[HSEsol] hafnon (hafnium orthosilicate), boron on the silicon site complexed with an oxygen-site vacancy, in its lowest form at each charge (remark: the supercell may bias an open shell's anisotropy; not checked against measurements): P_min (q = 0), lowest principal value of the elastic dipole tensor Pij (P > 0 for expansion) = -12.6 eV, intermediate principal elastic dipole component, charge 0 (sign convention: positive = expansive) = -8.2 eV, elastic dipole tensor, max. principal value (q = 0, > 0 for expansion) = -3.9 eV
[DD-r2SCAN] β-silicon nitride, carbon on the silicon site complexed with a nitrogen-site vacancy, in its lowest form at each charge (remark: the supercell may bias an open shell's anisotropy; not checked against measurements): P_min (q = 0), lowest principal value of the elastic dipole tensor Pij (P > 0 for expansion) = -25.5 eV, intermediate principal elastic dipole component, charge 0 (sign convention: positive = expansive) = -23.2 eV, elastic dipole tensor, max. principal value (q = 0, > 0 for expansion) = -1.6 eV
[DD-r2SCAN] 4H-silicon carbide, boron on the carbon site, in its lowest form at each charge (remark: not checked against measurements): lowest principal value of the defect elastic dipole, q = -1, Fermi energy at the valence-band maximum (expansion positive) = 6.4 eV, middle principal elastic dipole moment at charge -1, Fermi level at VBM (sign convention: positive expands the crystal) = 6.4 eV, most positive principal value of the elastic dipole tensor for charge state -1, Fermi level pinned at the VBM (positive for an expansive defect) = 10.5 eV
[DFT (PBEsol)] diamond cubic Si in Fd-3m, B on Si's site next to a vacancy of Si, in the lowest form on its migration path (remark: a rival form or path lies close; the same calculation in r2SCAN missed its lab check): P_min (q = 0), lowest principal value of the elastic dipole tensor Pij (P > 0 for expansion) = -26.1 eV, intermediate principal elastic dipole component, charge 0 (sign convention: positive = expansive) = -13.3 eV, elastic dipole tensor, max. principal value (q = 0, > 0 for expansion) = -7.8 eV
[hybrid DFT (HSE06)] magnesia (MgO), lithium on the magnesium site complexed with an oxygen-site vacancy, in its lowest form at each charge (remark: the supercell may bias an open shell's anisotropy; not checked against measurements): P_min (q = 0), lowest principal value of the elastic dipole tensor Pij (P > 0 for expansion) = 0.2 eV, intermediate principal elastic dipole component, charge 0 (sign convention: positive = expansive) = 1.3 eV, elastic dipole tensor, max. principal value (q = 0, > 0 for expansion) = 1.3 eV
[HSEsol] IGZO (InGaZnO4) in P2/m, gallium on the zinc site complexed with an indium-site vacancy, with its cations ordered, in its lowest form at each charge (remark: the supercell may bias an open shell's anisotropy; not checked against measurements): lowest principal value of the defect elastic dipole, q = -1, Fermi energy at the valence-band maximum (expansion positive) = -4.1 eV, middle principal elastic dipole moment at charge -1, Fermi level at VBM (sign convention: positive expands the crystal) = -0.4 eV, most positive principal value of the elastic dipole tensor for charge state -1, Fermi level pinned at the VBM (positive for an expansive defect) = 1.7 eV
[DD-r2SCAN] gallium(III) nitride (GaN), hafnium on the gallium site, in its lowest form at each charge (remark: not checked against measurements): lowest principal value of the defect elastic dipole, q = +1, Fermi energy at the valence-band maximum (expansion positive) = 5.2 eV, middle principal elastic dipole moment at charge +1, Fermi level at VBM (sign convention: positive expands the crystal) = 11.7 eV, most positive principal value of the elastic dipole tensor for charge state +1, Fermi level pinned at the VBM (positive for an expansive defect) = 11.7 eV
[hybrid DFT (HSE06)] hafnium dioxide (HfO2) in Pca21, magnesium on the hafnium site, in its lowest form at each charge (remark: not checked against measurements): lowest principal value of the defect elastic dipole, q = -2, Fermi energy at the valence-band maximum (expansion positive) = -0.5 eV, middle principal elastic dipole moment at charge -2, Fermi level at VBM (sign convention: positive expands the crystal) = 4.8 eV, most positive principal value of the elastic dipole tensor for charge state -2, Fermi level pinned at the VBM (positive for an expansive defect) = 6.7 eV
[hybrid DFT (HSE06)] argutite (germanium oxide), fluorine on the oxygen site complexed with an oxygen-site vacancy, in the lowest form on its migration path (remark: a rival form or path lies close; not checked against measurements): lowest principal value of the defect elastic dipole, q = +1, Fermi energy at the valence-band maximum (expansion positive) = -8.8 eV, middle principal elastic dipole moment at charge +1, Fermi level at VBM (sign convention: positive expands the crystal) = -0.8 eV, most positive principal value of the elastic dipole tensor for charge state +1, Fermi level pinned at the VBM (positive for an expansive defect) = 5.2 eV
[hybrid DFT (HSE06)] rhombohedral lanthanum aluminum oxide in R-3c, nitrogen interstitial defect, in the lowest form on its migration path (remark: rough, as the host's stress is far from linear; a rival form or path lies close; not checked against measurements): lowest principal value of the defect elastic dipole, q = -1, Fermi energy at the valence-band maximum (expansion positive) = 8.2 eV, middle principal elastic dipole moment at charge -1, Fermi level at VBM (sign convention: positive expands the crystal) = 17.9 eV, most positive principal value of the elastic dipole tensor for charge state -1, Fermi level pinned at the VBM (positive for an expansive defect) = 32.6 eV
[hybrid DFT (HSE06)] germanium (Ge), germanium self-interstitial, in its lowest form at each charge: P_min (q = 0), lowest principal value of the elastic dipole tensor Pij (P > 0 for expansion) = 7.6 eV, intermediate principal elastic dipole component, charge 0 (sign convention: positive = expansive) = 9.0 eV, elastic dipole tensor, max. principal value (q = 0, > 0 for expansion) = 15.2 eV
[DFT (r2SCAN)] MnP-type nickel monosilicide in Pnma, boron interstitial defect, in the lowest form on its migration path (remark: a rival form or path lies close; not checked against measurements): minimum principal component of the elastic dipole tensor (positive = expansive) = 3.7 eV, intermediate eigenvalue of the elastic dipole tensor (positive for lattice expansion) = 7.3 eV, largest principal value of the elastic dipole tensor (positive for lattice expansion) = 9.0 eV
[RPBE] CaF2-type cobalt disilicide, boron on the silicon site complexed with a silicon-site vacancy, in the lowest form on its migration path (remark: a rival form or path lies close; not checked against measurements): minimum principal component of the elastic dipole tensor (positive = expansive) = -22.0 eV, intermediate eigenvalue of the elastic dipole tensor (positive for lattice expansion) = -14.1 eV, largest principal value of the elastic dipole tensor (positive for lattice expansion) = -5.4 eV
[DFT (r2SCAN)] monoclinic ZrO2 in P21/c, vacancy of O next to a vacancy of O, in its lowest form at each charge (remark: not checked against measurements): P_min (q = 0), lowest principal value of the elastic dipole tensor Pij (P > 0 for expansion) = -4.3 eV, intermediate principal elastic dipole component, charge 0 (sign convention: positive = expansive) = 0.4 eV, elastic dipole tensor, max. principal value (q = 0, > 0 for expansion) = 1.2 eV
[DD-r2SCAN] wurtzite AlN in P63mc, Ca on Al's site, in its lowest form at each charge (remark: not checked against measurements): lowest principal value of the defect elastic dipole, q = +1, Fermi energy at the valence-band maximum (expansion positive) = 14.6 eV, middle principal elastic dipole moment at charge +1, Fermi level at VBM (sign convention: positive expands the crystal) = 14.9 eV, most positive principal value of the elastic dipole tensor for charge state +1, Fermi level pinned at the VBM (positive for an expansive defect) = 21.0 eV
[hybrid DFT (HSE06)] BN in F-43m, vacancy of B next to a vacancy of N, in its lowest form at each charge (remark: not checked against measurements): lowest principal value of the defect elastic dipole, q = -1, Fermi energy at the valence-band maximum (expansion positive) = -9.6 eV, middle principal elastic dipole moment at charge -1, Fermi level at VBM (sign convention: positive expands the crystal) = -0.6 eV, most positive principal value of the elastic dipole tensor for charge state -1, Fermi level pinned at the VBM (positive for an expansive defect) = 1.9 eV